Calculated properties

| Formula | Symmetry | Method | Net magnetic moment [μB/atom] |
|---|---|---|---|
| Sc4Mn4Si3Ge | Pm | HSEsol | 1.25 |